First-principles data

When CoNi7 (space group Fm-3m) is calculated with HISS (remark: doubtful), the density of states within about 0.2 eV of the Fermi energy is 0.304 states/eV per atom.

We ran DFT (PBEsol) on HgScAu2Si2 (space group P-6m2) (+3% biaxial strain in the (0001) plane) and found that its density of states within about 0.2 eV of the Fermi energy is 0.308 states/eV per atom, its elastic strain energy is 17.86 meV per atom and its average in-plane stress (tensile positive) is 5.283 GPa.

When ZrNiP (space group P6_3/mmc) is calculated with SCAN, the density of states within about 0.2 eV of the Fermi energy is 0.497 states/eV per atom.

When W5Mo3 (space group P-4m2) is calculated with WC (remark: doubtful), the density of states within about 0.2 eV of the Fermi energy is 0.463 states/eV per atom.

When SrHgSn (space group P6_3mc) (-1% [0001] uniaxial strain) is calculated with rev-vdW-DF2, the density of states within about 0.2 eV of the Fermi energy is 0.167 states/eV per atom.

When BaSrPt2Ge6 (space group Amm2) (-1% uniaxial strain along [001]) is calculated with r²SCAN+SOC, the density of states within about 0.2 eV of the Fermi energy is 0.309 states/eV per atom, the elastic strain energy is 0.719 meV per atom and the uniaxial stress (+ tensile, − compressive) is -1.111 GPa.

When Ti5GaAl4 (space group P4/mmm) is calculated with DFT (PBEsol), the density of states within about 0.2 eV of the Fermi energy is 0.843 states/eV per atom, the isotropic shear modulus μ (Hill approximation) is 73.53 GPa, the polycrystalline Young's modulus (Hill) is 183.8 GPa, the elastic stiffness constant C11 is 212.9 GPa, the elastic stiffness constant C12 is 64.47 GPa and the elastic stiffness constant C13 is 90.92 GPa.

We ran DFT (r2SCAN) on V2In (space group I4/mmm) (+1.5% uniaxial strain along [001]) and found that its density of states within about 0.2 eV of the Fermi energy is 0.633 states/eV per atom, its average v_F is 3.842 10⁵ m/s, its direction-averaged Drude plasma frequency is 4.187 eV, its in-plane Drude plasma frequency is 4.922 eV, its mean ρ_0 × λ over crystal directions is 12.30 10⁻¹⁶ Ω m² and its in-plane ρλ product is 8.892 10⁻¹⁶ Ω m².

We ran DFT (PBEsol) on PtBiTe (space group Pmn2_1) (uniaxially strained by +2.4% along [001], zero transverse strain) and found that its density of states within about 0.2 eV of the Fermi energy is 0.538 states/eV per atom, its elastic strain energy is 6.811 meV per atom and its uniaxial stress (+ tensile, − compressive) is 3.387 GPa.

When TiHgSe2 (space group R3m) is calculated with DFT (r2SCAN), the density of states within about 0.2 eV of the Fermi energy is 0.205 states/eV per atom and the average v_F is 2.844 10⁵ m/s.

We ran hybrid DFT (HSE06) on SnGe3 (space group R3m) ((0001)-plane biaxial strain: +1%) and found that its density of states within about 0.2 eV of the Fermi energy is 0.028 states/eV per atom.

When LaPt2Sn2 (space group I4/mmm) is calculated with r²SCAN+SOC, the density of states within about 0.2 eV of the Fermi energy is 0.407 states/eV per atom.

When Sn2Pb3Si3 (space group Cmm2) ((001)-plane biaxial strain: -1%) is calculated with r²SCAN+rVV10, the density of states within about 0.2 eV of the Fermi energy is 0.136 states/eV per atom.

When La2CdAl7 (space group P4mm) is calculated with DFT (r2SCAN) (remark: doubtful: the average over energy may be far from the value at the Fermi level itself, and can even change the other way), the density of states within about 0.2 eV of the Fermi energy is 0.402 states/eV per atom.

We ran DFT (PBEsol) on MgCuSi (space group P4/nmm) and found that its density of states within about 0.2 eV of the Fermi energy is 0.280 states/eV per atom.

When NbVAu2 (space group P4/mmm) ((110)-plane biaxial strain: +1.5%) is calculated with rSCAN, the density of states within about 0.2 eV of the Fermi energy is 1.073 states/eV per atom and the average v_F is 3.443 10⁵ m/s.